{"compound": "gallium zinc oxide (amorphous, 1 Ga per 5 Zn)", "system": "O atom (bonded to 4 Zn; 3.65 Å from the defect) at interstitial H (charge -1; as a hydroxyl; nearest metals Zn at 2.4 Å, Zn at 2.4 Å, Zn at 2.6 Å, Zn at 2.6 Å and Zn at 2.7 Å)", "method": "r2SCAN meta-GGA", "remark": "not checked against measurements; a learned potential made the glass; metals trap two of the electrons, and in HSE06 such forms are almost never as stable as charge +1; includes a lasting rearrangement of the glass; without the cell's charged background, about 0.2 eV higher per unit of positive charge; with the core hole its sign may differ", "O 1s XPS binding energy shift (initial-state approximation) referenced to the mean of all O sites in the defect-free film [eV]": 0.59, "initial-state O 1s core-level binding energy shift relative to the same atom in the defect-free structure [eV]": -0.04}
{"compound": "ring-opening reaction of cyclo[C(CH2CH3)(O)CHCHCHCH]* to adsorbed CH3CH2C(O)CHCHCHCH over Co(0001)", "method": "optB88-vdW//rev-vdW-DF2", "remark": "not checked against measurements", "reaction energy with each species adsorbed separately [eV]": -0.19}
{"compound": "gaseous InMe(OH)⁻", "system": "singlet, anion of: hydroxo(methyl)indium", "method": "ωB97X-D3(BJ)", "E_ZPE [eV]": 1.243, "minimum harmonic frequency ω_min [1/cm]": 50, "highest normal-mode frequency (harmonic) [1/cm]": 3861}
{"compound": "non-crystalline InGaZnO4 formed by cooling at 3 kelvin per picosecond", "system": "O atom (bonded to 1 In and 3 Zn; 3.56 Å from the defect) at interstitial H (charge -1; as a hydroxyl; nearest metals Ga at 2.4 Å, Zn at 2.5 Å, Ga at 2.5 Å, Zn at 2.7 Å and Zn at 2.8 Å)", "method": "HSE06 on r2SCAN geometries", "remark": "such values missed their lab check; a learned potential made the glass; it may ionize in a larger cell; metals trap two of the electrons, and in HSE06 such forms are almost never as stable as charge +1; includes a lasting rearrangement of the glass", "C_Q(¹⁷O) [MHz]": 2.72}
{"compound": "AlMe2Cl adsorbed on bare 4H-SiC(11-20)", "system": "coverage 0.93 per nm², intact", "method": "r2SCAN+rVV10", "remark": "this method missed its lab check; counts from the monomer, though the vapour can be largely dimers", "Ead (negative values indicate attraction to the surface) [eV]": -3.45}
{"compound": "hydroxylated α-Al2O3(0001) (15.3 bridging OH/nm²)", "system": "F atom (in F5Mo; bonded to Mo; accepting an H bond from O; one of 4 alike) of the adsorbed product of the step O-H* + MoF6 → O-MoF5* + HF, coverage 0.73 per nm²", "method": "r2SCAN on r2SCAN+rVV10 geometries", "remark": "the product may have lower forms", "initial-state Bader charge of F (no core hole) [e]": -0.62, "highest minus lowest initial-state F 1s core-level shift (CLS) among like atoms [eV]": 0.28}
{"compound": "gaseous FeO", "system": "name: iron monoxide", "method": "ωB97M-V//ωB97X-D3(BJ)", "remark": "spin-contaminated", "Fe 4s contribution to the orbital occupied by the extra electron at the optimized anion geometry [%]": 76, "Fe 3d contribution to the orbital occupied by the extra electron at the optimized anion geometry [%]": 5, "proportion of the added electron's orbital lying outside the occupied shells of the free atoms at the optimized anion geometry [%]": 17, "r_rms of the extra electron's orbital in the relaxed anion [Å]": 2.1}
{"compound": "gas-phase reaction CoCl2 + H2 → CoHCl + HCl", "method": "transition-state theory on ωB97M-V//PBE0-D3(BJ)", "remark": "not checked against measurements; the saddle lies below the separated products; oxidative addition wasn't searched", "log10(k_obs/s⁻¹) under pseudo-first-order conditions, 100 Pa co-reactant, 200 °C": -9.0, "log10(k_obs/s⁻¹) under pseudo-first-order conditions, 100 Pa co-reactant, 300 °C": -6.5, "log10(k_obs/s⁻¹) under pseudo-first-order conditions, 100 Pa co-reactant, 400 °C": -4.7}
{"compound": "a shorted capacitor of wurtzite Al0.67Sc0.33N (0001) between Pt(111) electrodes", "system": "8 cation planes thick, ordered alloy with zigzag chains of the rarer cation, fcc Pt strained to fit the film, abrupt single-domain model, with Al in place of all the outermost cations at its top interface", "method": "LDA on r2SCAN+rVV10 geometries", "remark": "not checked against measurements", "ΔΦBn (mean of top and bottom interfaces, up minus down polarization) [eV]": -0.23, "energy difference between polarization states (up minus down) [J/m²]": 0.13}
{"compound": "hydroxylated monoclinic ZrO2(-111), with 4.5 bridging OH per nm²", "system": "reaction hexyne → C6H10* (in which its C bonds to the surface's O; hexyne = 3-hexyne), 1.33 nm² cell", "method": "HSE06-D3(BJ)//r2SCAN+rVV10", "remark": "not checked against measurements", "final-state energy with products adsorbed, relative to reactants at infinite separation [eV]": -0.81}
{"compound": "bare Mo(110)", "system": "N atom (in C2H6N; bonded to 2 C, and to 2 Mo of the surface) of the adsorbed product of the step Ti(NMe2)4 → Ti(NMe2)3* + NMe2*, coverage 0.89 per nm²", "method": "r2SCAN ΔSCF on r2SCAN+rVV10 geometries", "remark": "its lab check passed, but had no case like this; the product may have lower forms", "binding energy of the N 1s photoemission line (zero at the Fermi level, calibrated using one measured line) [eV]": 398.49}
{"compound": "C2H2* dissociation to 2 CH* on Rh(111) pre-covered with 11.9 O atoms/nm²", "system": "1.01 nm² cell", "method": "optB88-vdW//rev-vdW-DF2", "remark": "the same calculation in rev-vdW-DF2 missed its lab check on clean surfaces' barriers; the layer rearranges into a higher form than its reference, and a lower one may exist; the clean surface's value is doubtful", "transition-state destabilization relative to the clean surface, both energies referenced to the gas (positive = less stable) [eV]": 2.12}
{"compound": "amorphous In-Ga-Zn oxide (In:Ga:Zn = 2:1:2)", "system": "In atom (neighbours O at 1.97, 2.04, 2.13 and 2.17 Å; nearest metal In at 3.16 Å; 2.5 Å from the defect) at an O vacancy (charge +1; the missing O was bonded to 1 In and 3 Zn; nearest metals Zn at 1.6 Å, Zn at 1.9 Å, In at 2.5 Å, Zn at 3.2 Å and Zn at 3.5 Å)", "method": "HSE06 on r2SCAN geometries", "remark": "not checked against measurements; a learned potential made the glass; this method's Ga and In couplings were 30 to 70% too small in two measured radicals; the isotropic part lacks core polarization; this form is never the stable one in HSE06", "¹¹⁵In isotropic hyperfine coupling constant [MHz]": 189, "¹¹⁵In A-tensor principal value (smallest by absolute value) [MHz]": 173, "intermediate-magnitude principal value of the ¹¹⁵In hyperfine tensor [MHz]": 176, "largest-magnitude principal value of the ¹¹⁵In hyperfine tensor [MHz]": 218}
{"compound": "Ge-Sn bond breaking by HF2⁻(aq) in GeSn modeled as a Ge(OH)3-SnH3 cluster", "system": "3 further explicit waters, etchant at 1 mol/L, associative path", "method": "PBE0-D3(BJ)/SMD//B3LYP-D4", "remark": "this method missed its lab check; the change with temperature is unreliable", "log10 of the per-bond transition state theory rate in s⁻¹ at 80 °C in 1 M etchant": -5.2}
{"compound": "180° DW on (10-10) in wurtzite-type GaN", "system": "the zigzag inversion boundary IDB*, at -1% biaxial strain across the polar axis", "method": "DFT (PBEsol)", "remark": "not checked against measurements", "domain wall energy per unit area [mJ/m²]": 338.3, "Peierls energy barrier for one-step translation of the whole domain wall [mJ/m²]": 578.4, "polarization jump across the domain wall [μC cm⁻²]": 275.6}
{"compound": "alpha-cristobalite SiO2 (101) surface carrying 4.9 × 10¹⁴ single silanols/cm²", "system": "band of the wag of CH2 bonded to C and Si (mixed with the rock of CH3 bonded to C; one mode per cell) at the reacting site after the step O-H* + Si(nPr)(OMe)3 → O-Si(nPr)(OMe)2* + MeOH, 1.6 nm² cell", "method": "DFT (PBEsol)", "remark": "not checked against measurements; the product may have lower forms", "surface-normal component of the infrared intensity per cell [km/mol]": 3.7}
{"compound": "CaCu5-type Cu5Y", "system": "(0001) top surface, current in that plane and perpendicular to [11-20], single crystal with fully diffuse surfaces", "method": "r2SCAN + a Boltzmann size-effect model", "remark": "not checked against measurements; its bulk resistivity comes from a calculation that missed its lab check", "line resistivity at 295 K (5 nm CD, aspect ratio 1) [μΩ·cm]": 40.3, "line resistivity at 295 K (10 nm CD, aspect ratio 1) [μΩ·cm]": 25.7, "line resistivity at 295 K (20 nm CD, aspect ratio 1) [μΩ·cm]": 18.4}
{"compound": "elementary step HCHO* → CH2* + O* at the Ni/Si-terminated (111) surface of NiSi", "method": "optB88-vdW//rev-vdW-DF2", "remark": "not checked against measurements", "reaction energy with each species adsorbed separately [eV]": -1.09}
{"compound": "zinc and vanadium co-doped AlN, hexagonal BN-like polymorph with planarity enforced, 16.7% and 8.33% of cation sites respectively", "system": "stress-free, one quasi-random Al36Zn8V4N48 cell", "method": "r2SCAN+rVV10", "remark": "not checked against measurements", "cell length a [Å]": 3.311, "lattice constant c [Å]": 4.225}
{"compound": "gas-phase dissociative electron attachment e⁻ + Si(CH2SiMe3)F3 → Si(CH2SiMe3)F2 + F⁻", "method": "r2SCAN-D4//ωB97X-D3(BJ)", "remark": "not checked against measurements", "0 K thermochemical threshold energy [eV]": 3.58}
{"compound": "gaseous Hf(vinyl)Cl3", "system": "name: trichloro(vinyl)hafnium", "method": "ωB97M-V without VV10//ωB97X-D3(BJ)", "remark": "not checked against measurements", "mean electronic polarisability at zero frequency [Å3]": 15.8}
{"compound": "aqueous WO2(OH)-OWO2OH + H2O2 reaction (W–O cleaved, etchant O–O bond preserved, WO3 cluster model)", "system": "3 further explicit waters, etchant at 1 mol/L, a path on which the metal first binds the new group", "method": "ωB97M-V/C-PCM//B3LYP-D4", "remark": "this method missed its lab check; the change with temperature is unreliable; a lower path may exist; the metal has fewer neighbors than in many solids, so may react far more easily than its film; the metal may hold too few waters; ωB97M-V's barriers on metals are below measured ones; forms with a further bridge, which can be much lower, were left out", "log10 of the per-bond transition state theory rate in s⁻¹ at 80 °C in 1 M etchant": 1.0}
{"compound": "AlN", "space_group": "No. 186", "system": "periodically ordered alloy containing 1 Sc_Al per 8 Al lattice sites, wurtzite structure, neutral Al7ScN8 cell of symmetry P3m1, in shear on (10-10) along [-12-10], other stresses relaxed", "method": "r2SCAN meta-GGA", "remark": "not checked against measurements; earlier instabilities weren't tested", "ideal shear strength (first maximum of the true stress) [GPa]": 14.0, "shear strain (engineering) at peak stress [%]": 21, "solute-induced relative change in the ideal shear strength (ISS) of the host [%]": -29.8}
{"compound": "Langmuir–Hinshelwood reaction between Al(CH3CH(CH2)CH3)3* and ScI3* yielding Al(CH3CH(CH2)CH3)3I* and ScI2* on the Al/Sc-terminated Al3Sc(111) slab", "method": "r2SCAN+rVV10//rev-vdW-DF2", "remark": "the same calculation in rev-vdW-DF2 missed its lab check; no saddle, and the path may rise further; the top lies below the separated reactants or products", "activation energy along the proposed path, from separately adsorbed reactants [eV]": 0.88}
{"compound": "single Co adatom on the Cu(100) surface alloy with 25 at.% Si in the outermost layer", "method": "transition-state theory on PBEsol with r2SCAN+rVV10's prefactor", "remark": "not checked against measurements; the adatom is metastable, as it's lower once it enters or rearranges the surface; the added element's arrangement is assumed; the prefactor is assumed, and may be tenfold off; only a scale, as the barrier is under 3 kT", "rate constant kex(250 °C) per path for exchange with a surface atom [s⁻¹]": 3.6e+11, "rate constant kex(400 °C) per path for exchange with a surface atom [s⁻¹]": 6.4e+11}
{"compound": "clean W(110) surface", "system": "reaction HfCl4 → HfCl3* + Cl* at a full inhibitor layer of trichloro(propyl)silane (bound by Si(nPr)Cl3 → SiC3H7* + 3 Cl*; 1.3 per nm²), 1.48 nm² cell", "method": "optB88-vdW//r2SCAN+rVV10", "remark": "not checked against measurements; the inhibitors move aside, over an unknown barrier", "final-state energy with products adsorbed, relative to reactants at infinite separation [eV]": -1.95}
{"compound": "AlCl3 adsorbed on hydroxylated β-Ga2O3(010) with 5.8 terminal OH and 5.8 bridging OH per nm²", "system": "coverage 0.73 per nm², intact", "method": "RPBE-D3//r2SCAN+rVV10", "remark": "not checked against measurements; at best metastable, as a reacted form is lower in r2SCAN+rVV10", "adsorption energy per half Al2Cl6 molecule consumed, free Al2Cl6 as reference [eV]": -1.37}
{"compound": "bulk LaF3", "space_group": "P-3c1", "system": "etch reaction LaF3(s) + 2 iPrOH(g) → LaF(OiPr)2(g) + 2 HF(g)", "method": "rev-vdW-DF2//r2SCAN+rVV10", "remark": "only r2SCAN+rVV10 has a lab check's verdict", "overall ΔE per removed atom [eV]": 5.14}
{"compound": "amorphous HfO2 with 6.7 OH/nm²", "system": "reaction C3H9OSi* + H2 → C3H10OSi + H* at a full inhibitor layer of (dimethylamino)trimethylsilane (bound by SiMe3(NMe2) + H* → SiC3H9* + C2H7N; 2.5 per nm²), 1.19 nm² cell, gas at 10 Pa", "method": "transition-state theory on rev-vdW-DF2//r2SCAN+rVV10", "remark": "r2SCAN+rVV10 missed its lab check on layers' densities and losses; one patch of a glass that a learned potential made", "lg(r_net / s⁻¹) per site, competing pathways excluded, T = 150 °C": -17.0, "lg(r_net / s⁻¹) per site, competing pathways excluded, T = 250 °C": -13.3, "lg(r_net / s⁻¹) per site, competing pathways excluded, T = 350 °C": -10.9, "lg(r_net / s⁻¹) per site, competing pathways excluded, T = 450 °C": -9.1}
{"compound": "SrF2 (111) surface", "system": "reaction Sr(acac)* + F* → Sr vacancy + SrF(acac)(g) at a top Sr atom (originally bonded to 7 F), 1.29 nm² cell", "method": "rev-vdW-DF2//r2SCAN+rVV10", "remark": "not checked against measurements", "energy to desorb the etch product [eV]": 5.26}
{"compound": "bare TiN(100)", "system": "reaction Ru(tmm)(CO)3 → Ru(tmm)(CO)2* + CO* (Ru(tmm)(CO)3 = tricarbonyl(trimethylenemethane)ruthenium) at a full inhibitor layer of 1,2,4-triazole (bound by triazole → C2H2N3* + ½ H2; 5.6 per nm²), less one molecule per cell,, 1.78 nm² cell, gas at 10 Pa", "method": "transition-state theory on r2SCAN+rVV10", "remark": "not checked against measurements; a higher saddle may lie on the way; an unconfirmed saddle; its electronic state is in doubt; with estimated vibrations", "lg(r_net / s⁻¹) per site, competing pathways excluded, T = 150 °C": -14.4, "lg(r_net / s⁻¹) per site, competing pathways excluded, T = 250 °C": -12.1, "lg(r_net / s⁻¹) per site, competing pathways excluded, T = 350 °C": -10.7}
{"compound": "amorphous multicomponent oxide with In, Ga and Zn cations in a mole ratio of 4:1:1", "system": "O atom (bonded to 2 In and 2 Ga; 3.29 Å from the defect) at interstitial H (charge -1; as H on metal; nearest metals In at 1.8 Å, In at 2.1 Å, Zn at 2.2 Å, Zn at 2.8 Å and Ga at 3.0 Å)", "method": "LAK on r2SCAN geometries", "remark": "such values missed their lab check; a learned potential made the glass; the structure isn't a minimum in HSE06; usually not the lowest form at this charge", "C_Q(¹⁷O) [MHz]": -2.53}